Calculated properties

compound & system & functional & remark & result \\
\hline
otherwise H-covered Ge(001)-2×1 & reaction Si2H6(g) → Si2H5* + H* (dissociative adsorption) at the two atoms of one dimer (bare Ge and bare Ge), 2.56 nm² cell & r²SCAN+rVV10 & - & Si-Ge internuclear distance across the new bond in the optimized product structure 2.38 angstrom; H-Ge internuclear distance across the new bond in the optimized product structure 1.54 angstrom \\
clean p(2×2)-reconstructed Si$_{0.5}$Ge$_{0.5}$(100) surface with asymmetric dimers & reaction SiH3Me → SiH2Me* + H* (SiH3Me = methylsilane), 1.22 nm² cell & r²SCAN+rVV10 & one random arrangement of the alloy & length of the Si-Ge bond created by the reaction, measured in the product 2.38 angstrom; length of the H-Si bond created by the reaction, measured in the product 1.50 angstrom \\
clean Si$_{0.75}$Ge$_{0.25}$(001)-(2×1) with a$_{in}$-plane = a_Si (ε = −1.0%) & reaction Si2H6(g) → Si2H5* + H* (dissociative adsorption; Si2H5 goes to the Ge atom and H to the Si atom) at the two atoms of one dimer (bare Si and bare Ge), 2.36 nm² cell & r²SCAN+rVV10 & one random arrangement of the alloy & Si-Ge internuclear distance across the new bond in the optimized product structure 2.38 angstrom; H-Si internuclear distance across the new bond in the optimized product structure 1.49 angstrom \\